DFT results

| Crystal | Space group | Case | Method | Lowest zone-center optical phonon frequency (negative if imaginary) [cm⁻¹] |
|---|---|---|---|---|
| C2 F4 | #14 | under 4 GPa pressure | LDA | 89.34 |
| cubic CsCdCl3 | - | +1.5% (001) biaxial strain | SevenNet-0+D3(BJ) (machine-learned potential) | 41.77 |